When CdPbSnSe3 (P3m1) is calculated with DFT-PBEsol, the D_calc is 7.278 g cm⁻³, the average nearest-neighbor distance is 2.916 Å, the lattice parameter along the a axis is 4.187 Å, the lattice parameter c is 10.15 Å and the average distance from the Cd site to its 6 nearest neighbors is 2.850 Å.